{"formula": "normal spinel Mg2TiO4", "case": "electron transport", "xc": "r2SCAN + spin-orbit coupling", "remark": "The electrons are so heavy that they may hop rather than move in bands, which the calculation assumes", "thermopower at 600 K for a doping level of 1e+18 cm⁻³ [uV/K]": -923, "thermopower at 600 K for a doping level of 1e+19 cm⁻³ [uV/K]": -725, "thermopower at 600 K for a doping level of 1e+20 cm⁻³ [uV/K]": -526, "thermopower at 600 K for a doping level of 1e+21 cm⁻³ [uV/K]": -328}
{"formula": "kyawthuite (BiSbO4)", "xc": "r2SCAN", "largest phonon frequency in the Brillouin zone [1/cm]": 702, "maximum longitudinal phonon frequency at the Gamma point [1/cm]": 702, "average phonon wavenumber [1/cm]": 340, "θ_D (from mean phonon frequency) [K]": 653, "max. phononic bandgap width [1/cm]": 20, "ZPVE [meV atom⁻¹]": 63.3}
{"formula": "Cu2ZnO4", "sg": "I41/amd", "case": "at 300 K", "xc": "r2SCAN", "phononic part of the thermal conductivity [W/(m K)]": 24, "phonon thermal conductivity of the isotopically pure crystal [W/(m K)]": 25, "lattice contribution to the thermal conductivity with 100 nm grains [W/(m K)]": 15, "phonon thermal diffusivity [mm²/s]": 8.4, "C_V/V [MJ/(m³ K)]": 2.85, "specific-heat-weighted anharmonic phonon linewidth in percent of frequency": 1.2}
{"formula": "CaAgRhF6", "sg": "P4_2nm, tetragonal", "xc": "r2SCAN", "wavenumber of the most intense infrared band [1/cm]": 481, "band strength A of the most intense IR absorption [km/mol]": 542, "sum of IR intensities [km/mol]": 2273, "ω_LO,max [1/cm]": 561}